Simulation summary

LiIn3As2Te2 (space group P-4m2) was studied in r2SCAN+rVV10, where its calculated density equals 5.21 g/cm³, its energy above the lowest-energy combination of other phases equals 7 meV atom⁻¹ and its E$_{coh}$ equals 3.13 eV/atom.
RhIn3 (space group P42/mnm) was studied in DFT (r2SCAN), where its calculated density equals 8.37 g/cm³, its energy above the lowest-energy combination of other phases equals -47 meV atom⁻¹, its E$_{coh}$ equals 3.55 eV/atom and its DOS at the Fermi level equals 0.19 per eV per atom.
Mg5Pt6In (space group P4/mmm) was studied in DFT (PBEsol), where its calculated density equals 12.42 g/cm³, its energy above the lowest-energy combination of other phases equals 26 meV atom⁻¹ and its DOS at the Fermi level equals 0.25 per eV per atom.
Sb$_{4}$As$_{2}$Se$_{3}$ (10$\bar{1}$) (space group C2/m) was studied in r2SCAN+rVV10, where its valence band maximum below the vacuum level equals 4.8 eV.